First-principles data

compound, space group, system, functional, remark, result
Sc7Cl12, R-3, -, DFT (PBEsol), -, density of states within about 0.4 eV of the Fermi level 0.710 states/eV per atom
CuRhAl3, #156, -, PBEsol+DMFT, -, largest lasting moment of a d shell in the paramagnet 0.035 μB; largest instantaneous moment of a d shell 1.078 μB; mass enhancement of the quasiparticles 1.020
NiAg2Cu4, #107, "(100) slab, 4.1-Å-thick slab", DFT (r2SCAN), "doubtful: the cells may differ in a second way, such as a distortion that only some of them made, so their differences needn't come from the stated change", work function 4.2 eV
HfNbTi2O8, #25, "neutral O-site vacancy (V_O) (site 6 of 8), periodic cell with 24 atoms", PBEsol+DMFT, -, largest lasting moment of a d shell in the paramagnet 0.300 μB; largest instantaneous moment of a d shell 1.487 μB
TiRu2IrCo4, #12, -, hybrid DFT (HSE06), -, density of states within about 0.4 eV of the Fermi level 0.687 states/eV per atom
Hf2NiAl3, #194, "neutral Al on the Ni site (Al_Ni), periodic cell with 36 atoms", DFT (r2SCAN), -, density of states within about 0.4 eV of the Fermi level 0.711 states/eV per atom
Fe6Ga, #166, "(0001) slab, 11.4-Å-thick slab", hybrid DFT (HSE06), doubtful: it includes the strain energy of another functional's geometry, surface energy 2.5 J/m2
Co2Ga3Sn, #42, -, BEEF-vdW, doubtful: the cell and its end members may not have kept one structure, energy of mixing from CoSn2 and CoGa2 in the I4/mcm structure 42.98 meV/atom
Pt3Ni2Au, #123, -, DFT (PBEsol), -, transverse speed of sound in a polycrystal 2.018 km/s; elastic Debye temperature 281.5 K
SrBiO2Br, #11, -, DFT (LDA), doubtful: it includes the strain energy of another functional's geometry, energy of formation -2.2 eV/atom
La2Cr2C3, #12, "neutral N interstitial (N_i), periodic cell with 28 atoms", OFR2, -, density of states within about 0.4 eV of the Fermi level 0.672 states/eV per atom
Y2RhNi3Ga4, #21, -, DFT (r2SCAN), -, lattice constant a 5.760 Å; lattice constant b 5.761 Å; lattice constant c 9.846 Å